Calculated properties

r²SCAN gives FeNiAl2 (Fm-3m) a largest atom-resolved magnetic moment of 1.50 Bohr magnetons, a Js of 0.00 T, a magnitude of the spin polarization at the Fermi level of 0.0 % and an energy change from FM to the most stable non-FM ordering of -107 meV per magnetic atom.

r2SCAN+rVV10 predicts that Al3PS3 (Cm) has a net spin moment of 0.0 μ_B/atom.